Compound; Space group; System; Theory; Net spin on all the Li atoms [electrons]; Net spin on all the Mg atoms [electrons]; Net spin on all the O atoms [electrons]; Net spin on all the Si atoms [electrons]
alpha-quartz SiO2; P3221; Mg on Si's site next to interstitial Li, charge 0, spin 1/2, about C1 symmetry; DFT-HSE06; 0.00; 0.00; 1.01; -0.01